Computed values

tetragonal Ir4Ni4Pd (space group I4/mmm); PBEsol; theoretical band-gap energy: 0.0 eV
Fe3Ni5 (space group Cmmm); HSE06; theoretical band-gap energy: 0.0 eV